Simulation summary

With r2SCAN with HSE06's shift, we obtain for Ge<sub>0.12</sub>As<sub>0.17</sub>Sb<sub>0.27</sub>Se<sub>0.44</sub> glass (remark: a learned potential made the glass; this method failed a lab check: Tauc gap, between like materials) a computed band gap energy by the Tauc method of 1.03 eV.
Calculations on silicon yttrium calcium oxynitride glass (Y/(Si+Y+Ca) = 0.17, Ca/(Si+Y+Ca) = 0.08, N/(N+O) = 0.75) with r2SCAN with HSE06's shift (remark: a learned potential made the glass) yield a computed band gap energy by the Tauc method of 4.19 eV and a n (λ = 633 nm) of 1.990.
With r2SCAN with HSE06's shift, we obtain for Sn<sub>0.58</sub>Ga<sub>0.3</sub>W<sub>0.12</sub>O<sub>1.97</sub> glass (remark: a learned potential made the glass) a computed band gap energy by the Tauc method of 3.17 eV and a n (λ = 633 nm) of 2.032.
With r2SCAN with HSE06's shift, we obtain for Ge<sub>0.2</sub>Te<sub>0.34</sub>S<sub>0.46</sub> glass (remark: a learned potential made the glass) a n (λ = 1550 nm) of 2.893.
With r2SCAN+rVV10, we obtain for Sn<sub>0.31</sub>Ge<sub>0.28</sub>In<sub>0.22</sub>Ga<sub>0.19</sub>O<sub>1.795</sub> glass (remark: a learned potential made the glass) a ρ of 5.770 g/cm^3, an elastic modulus of 99.4 GPa, a mean cation coordination number of 5.19, a bond length (mean) of 1.992 Å and a formation energy of -1.78 eV atom⁻¹.
Calculations on Zr<sub>0.59</sub>Nb<sub>0.34</sub>Ba<sub>0.07</sub>O<sub>2.1</sub> glass with r2SCAN with HSE06's shift (remark: a learned potential made the glass) yield a computed band gap energy by the Tauc method of 4.39 eV and a n (λ = 633 nm) of 2.160.
Calculations on Ga–Ge–Se glass (25 at.% Ga, 25 at.% Ge and 50 at.% Se) with r²SCAN (remark: a learned potential made the glass) yield a zero-frequency dielectric constant of 15.0.
Calculations on Zn<sub>0.74</sub>Al<sub>0.18</sub>Sn<sub>0.08</sub>O<sub>1.17</sub> glass with r2SCAN with HSE06's shift (remark: a learned potential made the glass) yield a n (λ = 633 nm) of 1.942.
With r2SCAN with HSE06's shift, we obtain for Ge<sub>0.18</sub>Sb<sub>0.31</sub>Se<sub>0.1</sub>S<sub>0.41</sub> glass (remark: a learned potential made the glass) a n (λ = 1550 nm) of 3.241.
With r²SCAN, we obtain for Zn<sub>0.42</sub>Sn<sub>0.27</sub>Ge<sub>0.18</sub>Al<sub>0.13</sub>O<sub>1.515</sub> glass (remark: a learned potential made the glass) a zero-frequency dielectric constant of 13.2.
With r²SCAN, we obtain for amorphous In58Sn36W6 oxide (remark: a learned potential made the glass) a zero-frequency dielectric constant of 15.9.
With r²SCAN, we obtain for Si<sub>0.61</sub>O<sub>0.05</sub>H<sub>0.34</sub> glass (ρ = 1.906 g/cm³) (remark: a learned potential made the glass) a zero-frequency dielectric constant of 9.35.
Calculations on In<sub>0.69</sub>Zn<sub>0.23</sub>Sn<sub>0.08</sub>O<sub>1.43</sub> glass with r²SCAN (remark: a learned potential made the glass) yield a zero-frequency dielectric constant of 15.5.
With r²SCAN, we obtain for amorphous Si65Ca35 oxide (remark: a learned potential made the glass) a zero-frequency dielectric constant of 6.79.
With r2SCAN+rVV10, we obtain for C-Si-H-B glass (30 at.% Si, 14 at.% H and 6 at.% B, balance C, ρ = 2.181 g/cm³) (remark: a learned potential made the glass) an elastic modulus of 169 GPa, a bond length (mean) of 1.831 Å, a formation energy of 0.274 eV atom⁻¹ and a pressure (p) of -4.7 GPa.
Calculations on amorphous Ge17Si15As8Se60 with r²SCAN (remark: a learned potential made the glass) yield a zero-frequency dielectric constant of 8.37.
Calculations on amorphous Ta61Hf21Si18 oxide with r²SCAN (remark: a learned potential made the glass) yield a zero-frequency dielectric constant of 14.0.
Calculations on Ge<sub>0.29</sub>Sb<sub>0.37</sub>Te<sub>0.27</sub>Se<sub>0.07</sub> glass with r2SCAN with HSE06's shift (remark: a learned potential made the glass; this method failed a lab check: Tauc gap, between like materials) yield a computed band gap energy by the Tauc method of 0.335 eV.
With r2SCAN+rVV10, we obtain for Ta<sub>0.75</sub>Ti<sub>0.14</sub>Hf<sub>0.11</sub>O<sub>2.375</sub> glass (remark: a learned potential made the glass) a ρ of 7.478 g/cm^3, an elastic modulus of 98.5 GPa, a mean cation coordination number of 5.78, a bond length (mean) of 1.978 Å and a formation energy of -3.12 eV atom⁻¹.
With r²SCAN, we obtain for H-Si-B glass (40 at.% Si and 15 at.% B, balance H, ρ = 1.785 g/cm³) (remark: a learned potential made the glass) a zero-frequency dielectric constant of 10.3.
With r2SCAN+rVV10, we obtain for Pb<sub>0.43</sub>La<sub>0.29</sub>Te<sub>0.28</sub>O<sub>1.425</sub> glass (remark: a learned potential made the glass) a ρ of 6.536 g/cm^3, an elastic modulus of 35.2 GPa, a mean cation coordination number of 4.83, a bond length (mean) of 2.317 Å and a formation energy of -1.96 eV atom⁻¹.
With r2SCAN+rVV10, we obtain for Zr<sub>0.81</sub>Ti<sub>0.19</sub>O<sub>2</sub> glass (remark: a learned potential made the glass) a ρ of 5.228 g/cm^3, an elastic modulus of 131 GPa, a mean cation coordination number of 6.38, a bond length (mean) of 2.098 Å and a formation energy of -3.60 eV atom⁻¹.
Calculations on Sb<sub>0.43</sub>Se<sub>0.13</sub>S<sub>0.44</sub> glass with r2SCAN with HSE06's shift (remark: a learned potential made the glass) yield a n (λ = 1550 nm) of 3.057.
Calculations on Si–C–N glass (52 at.% Si, 26 at.% C and 22 at.% N, ρ = 2.328 g/cm³) with r²SCAN (remark: a learned potential made the glass) yield a zero-frequency dielectric constant of 11.4.
With r²SCAN, we obtain for amorphous Co65B25Si10 (remark: a learned potential made the glass) a ρ of 7.699 g/cm^3, an average coordination number Z of 11.9, a bond length (mean) of 2.363 Å and a formation energy of -0.0758 eV atom⁻¹.
Calculations on Sn<sub>0.65</sub>Si<sub>0.3</sub>In<sub>0.05</sub>O<sub>1.975</sub> glass with r²SCAN (remark: a learned potential made the glass) yield a zero-frequency dielectric constant of 11.2.
With r2SCAN+rVV10, we obtain for Zn<sub>0.46</sub>In<sub>0.2</sub>Ga<sub>0.17</sub>Si<sub>0.17</sub>O<sub>1.355</sub> glass (remark: a learned potential made the glass) a ρ of 5.122 g/cm^3, an elastic modulus of 87.6 GPa, a mean cation coordination number of 4.44, a bond length (mean) of 1.954 Å and a formation energy of -1.99 eV atom⁻¹.
Calculations on Si<sub>0.47</sub>Te<sub>0.53</sub> glass with r²SCAN (remark: a learned potential made the glass) yield a zero-frequency dielectric constant of 11.2.
Calculations on hafnium zirconium oxynitride glass (Zr/(Hf+Zr) = 0.08, N/(N+O) = 0.33) with r2SCAN+rVV10 (remark: a learned potential made the glass) yield a ρ of 9.546 g/cm^3, an elastic modulus of 163 GPa, a mean cation coordination number of 6.07, a bond length (mean) of 2.129 Å and a formation energy of -3.02 eV atom⁻¹.
With r²SCAN, we obtain for silicon calcium oxynitride glass (Ca/(Si+Ca) = 0.2, N/(N+O) = 0.44) (remark: a learned potential made the glass) a zero-frequency dielectric constant of 7.95.
Calculations on silicon aluminum oxynitride glass (Al/(Si+Al) = 0.07, N/(N+O) = 0.51) with r2SCAN+rVV10 (remark: a learned potential made the glass) yield a ρ of 2.607 g/cm^3, an elastic modulus of 143 GPa, a mean cation coordination number of 3.97, a bond length (mean) of 1.703 Å and a formation energy of -1.89 eV atom⁻¹.
Calculations on In<sub>0.05</sub>Ge<sub>0.32</sub>Sb<sub>0.12</sub>Se<sub>0.51</sub> glass with r2SCAN+rVV10 (remark: a learned potential made the glass) yield a ρ of 5.015 g/cm^3, an elastic modulus of 28.0 GPa, an average coordination number Z of 2.98, a bond length (mean) of 2.553 Å and a formation energy of -0.174 eV atom⁻¹.